DFT (r2SCAN) run on amorphous InGaZnO4 of low density (4.75 g/cm³), O atom (bonded to 2 In and 1 Ga; to 2 In, 1 Ga and 1 Zn without the defect; 3.16 Å from the defect) at an O vacancy holding two H (charge +2; as one H on metal and a hydroxyl; the missing O was bonded to 1 In and 3 Zn; nearest metals Zn at 1.9 Å, In at 1.9 Å, Zn at 2.0 Å, Zn at 3.1 Å and Zn at 3.2 Å) (remark: not checked against measurements; a learned potential made the glass; without the cell's charged background, about 0.2 eV higher per unit of positive charge; with the core hole its sign may differ) finished: initial-state chemical shift of the O 1s binding energy from its mean in the defect-free film = -0.01 eV, initial-state chemical shift of the O 1s XPS binding energy from the same atom's defect-free value = -0.14 eV
DFT (r2SCAN) run on a-InGaZnO (In:Ga:Zn = 1:1:4), O atom (bonded to 1 In and 3 Zn; 3.93 Å from the defect) at an O vacancy holding two H (charge 0; as two H on metals; the missing O was bonded to 2 Ga and 1 Zn; nearest metals Zn at 1.9 Å, Ga at 1.9 Å, Ga at 2.1 Å, Ga at 3.0 Å and Ga at 3.1 Å) (remark: not checked against measurements; a learned potential made the glass; includes a lasting rearrangement of the glass; with the core hole its sign may differ) finished: initial-state chemical shift of the O 1s binding energy from its mean in the defect-free film = -0.04 eV, initial-state chemical shift of the O 1s XPS binding energy from the same atom's defect-free value = 0.08 eV
DFT (r2SCAN) run on In-Zn-O in the amorphous phase (In:Zn at. ratio 2:1), O atom (bonded to 3 In and 1 Zn; to 2 In and 1 Zn without the defect; 3.61 Å from the defect) at interstitial H (charge -1; as a hydroxyl; nearest metals In at 2.5 Å, Zn at 2.6 Å, In at 2.7 Å, In at 2.9 Å and In at 2.9 Å) (remark: not checked against measurements; a learned potential made the glass; it may ionize in a larger cell; metals trap two of the electrons, and in HSE06 such forms are almost never as stable as charge +1; includes a lasting rearrangement of the glass; without the cell's charged background, about 0.2 eV higher per unit of positive charge; with the core hole its sign may differ) finished: initial-state chemical shift of the O 1s binding energy from its mean in the defect-free film = -0.04 eV, initial-state chemical shift of the O 1s XPS binding energy from the same atom's defect-free value = 0.12 eV
DFT (r2SCAN) run on Ga-Zn-O in the amorphous phase (Ga:Zn at. ratio 2:1), O atom (bonded to 2 Ga and 1 Zn; 3.42 Å from the defect) at interstitial H (charge -1; as H on metal; nearest metals Ga at 1.7 Å, Ga at 1.8 Å, Ga at 3.2 Å, Ga at 3.3 Å and Ga at 3.6 Å) (remark: not checked against measurements; a learned potential made the glass; usually not the lowest form at this charge; includes a lasting rearrangement of the glass; without the cell's charged background, about 0.2 eV higher per unit of positive charge; with the core hole its sign may differ) finished: initial-state chemical shift of the O 1s binding energy from its mean in the defect-free film = -0.07 eV, initial-state chemical shift of the O 1s XPS binding energy from the same atom's defect-free value = -0.12 eV
DFT (r2SCAN) run on a-InGaZnO (In:Ga:Zn = 4:2:3), O atom (bonded to 2 In, 1 Ga and 1 Zn; to 2 In and 1 Zn without the defect; 3.08 Å from the defect) at an O vacancy (charge +2; the missing O was bonded to 4 In; nearest metals In at 2.3 Å, In at 2.3 Å, In at 2.6 Å, In at 2.6 Å and In at 3.3 Å) (remark: not checked against measurements; a learned potential made the glass; without the cell's charged background, about 0.2 eV higher per unit of positive charge; with the core hole its sign may differ) finished: initial-state chemical shift of the O 1s binding energy from its mean in the defect-free film = -0.04 eV, initial-state chemical shift of the O 1s XPS binding energy from the same atom's defect-free value = 0.46 eV